DFT results

| Formula | Symmetry | Case | Method | Remark | Result |
|---|---|---|---|---|---|
| In5ZnRh2 | P42/m, tetragonal | C_i^×, 32-atom simulation cell, with respect to the elemental phases | HSE | doubtful: it includes the strain energy of another functional's geometry | defect formation enthalpy ΔHf 3.49 eV |
| Si7C | I-42m, tetragonal | C_i^×, 32-atom simulation cell | DD-RSH-CAM | - | theoretical largest gap near EF 0.655 eV; theoretical electronic gap between occupied and empty levels 0.655 eV |
| ZnIrY | Cmcm, orthorhombic | (100) surface, slab thickness = 4.1 Å | HSE | - | theoretical band gap Eg 0.00 eV |
| SnCu4Pt3 | P-1, triclinic | - | r²SCAN | - | theoretical band gap Eg 0.00 eV |
| ordered Sn0.6Ge0.4Se2 | P-3m1, trigonal | - | rVV10 | - | cell length a 3.903 Å; lattice constant c 28.95 Å |
| ordered Hf0.75Ti0.25Se2 | R-3m, rhombohedral | 2D form, 1L nanosheet | rev-vdW-DF2 | - | enthalpy of formation -1.20 eV/atom |
| SbH4Br | P4/nmm, tetragonal | - | r2SCAN+D3(BJ) | - | theoretical band gap Eg 3.73 eV |
| AlInSrTe4 | P4/nbm, tetragonal | - | PET-OMat-S (machine-learned potential) | - | C44 11.09 GPa; VRH Poisson's ratio 0.266; longitudinal sound speed in the polycrystalline material 2.744 km/s; transverse elastic wave velocity in the polycrystal 1.550 km/s; Debye temperature from elastic wave velocities 155.0 K |
| Co2CaSiP | I4mm, tetragonal | (100) surface, slab thickness = 3.8 Å | r²SCAN | - | near-Fermi-level density of states (DOS, window half-width ≈ 0.2 eV) 0.675 states/eV per atom |
| NiCuSrP2 | I-4m2, tetragonal | (100) surface, slab thickness = 6.0 Å | DFT-LDA | doubtful | near-Fermi-level density of states (DOS, window half-width ≈ 0.2 eV) 0.502 states/eV per atom |
| CaAu2Si2 | I4/mmm | - | SOGGA | - | near-Fermi-level density of states (DOS, window half-width ≈ 0.4 eV) 0.289 states/eV per atom |
| GaAlBi2 | R3m | Te substituting for Bi (next to 3 Al and 1 Ga), 1 in 14 | r²SCAN | - | cell length a 4.505 Å; lattice constant c 22.11 Å; mean distance between the dopant and its 4 nearest neighbours 2.796 Å; relative change in mean atomic volume 0.585 % |
| NbSeSI2 | P-1, triclinic | 2D form, 1L nanosheet | HSE06+D3 | - | electron affinity χ 3.47 eV |
| NiCo4Fe5 | P4/m, tetragonal | - | EAM (force field) | - | B0 175 GPa |
| Rh2IrTa3 | P4/mmm, tetragonal | (101) surface, slab thickness = 11.0 Å | GGA-PBEsol | - | work function Φ 4.42 eV |
| LuAlSi | Cmcm | (100) surface, 7.9 Å film | r²SCAN | - | work function Φ 3.78 eV |
| Ni2SbTe3 | P-3m1 | - | r²SCAN | - | near-Fermi-level density of states (DOS, window half-width ≈ 0.4 eV) 0.493 states/eV per atom |
| ordered Cd0.625Zn0.375Se | P3m1, trigonal | V_Se^× (site 1 of 8), 48-atom simulation cell | HSE | - | average outward displacement of the defect's nearest neighbors -0.341 Å; displacement d_max of the most displaced host atom 0.559 Å |
| In5Hf3 | Cmmm, orthorhombic | - | r2SCAN+SOC | - | near-Fermi-level density of states (DOS, window half-width ≈ 0.4 eV) 0.487 states/eV per atom |
| HfRhAs | Pnma | - | r2SCAN+SOC | doubtful | near-Fermi-level density of states (DOS, window half-width ≈ 0.4 eV) 0.211 states/eV per atom |
| CrWB | Pnma, orthorhombic | - | MACE-MPA-0 (machine-learned potential) | - | enthalpy of formation -0.36 eV/atom |
| AgCsCl3 | I4/mmm, tetragonal | Rb_Cs, on 1 of 6 sublattice sites | r²SCAN | - | ΔE_sub 0.19 eV |
| AlGa2Ru3 | Cmmm, orthorhombic | (100) surface, slab thickness = 6.3 Å | HSE | doubtful: it includes the strain energy of another functional's geometry | E_surf 2.12 J/m2 |
| WAs2 | C2/m, monoclinic | (010) surface, slab thickness = 4.9 Å | PET-MAD-S 1.6 (machine-learned potential) | - | E_surf 1.56 J/m2 |